Crystal	Symmetry	Case	Theory	Remark	Result	lab value
Ru₁₁Rh	Amm2, No. 38	-1.2% biaxial strain in the (010) plane	GFN1-xTB (tight binding)	-	cell volume per atom 13.9 Å³/atom	-
Sn₅Cu₃O₈	P4mm, No. 99	-	DFT-PBEsol	-	DOS near E_F (about ±0.4 eV) 0.295 states/eV per atom	-
lepidocrocite (HFeO2)	Cmcm	at 10 GPa	DFT-PBEsol	not the ground state; doubtful: it relaxed to a cell whose proportions differ from the given one's by over 8%	DOS near E_F (about ±0.2 eV) 0.594 states/eV per atom; degree of spin polarisation around E_F -95.65 %; max. atomic spin moment m_s 0.932 Bohr magnetons	HFeO2 (α (goethite), Pnma) at ambient pressure: ordered moment 4 μB (for Fe)
AlB2-type lutetium diboride	-	-	DFT-PBEsol	-	lowest zone-center optical phonon frequency (negative if imaginary) 362.5 cm⁻¹	-
MoSSe	P6̄m2, No. 187	at 1 GPa	PBE+D3(BJ)	-	lowest zone-center optical phonon frequency (negative if imaginary) 37.68 cm⁻¹	-
rock-salt titanium monocarbide	-	-	DFT-r2SCAN	-	DOS near E_F (about ±0.2 eV) 0.127 states/eV per atom	-
ordered Hf₀.₅Zr₀.₅SiO₄	I4̄, No. 82	+2% uniaxial strain along [001]	DFT-PBE	-	electron band mass 6.85 m0	-
Mn₂OSeI₂	Pmm2, No. 25	-	DFT (LDA)	-	DOS near E_F (about ±0.2 eV) 0.308 states/eV per atom; degree of spin polarisation around E_F 45.22 %; max. atomic spin moment m_s 4.156 Bohr magnetons	-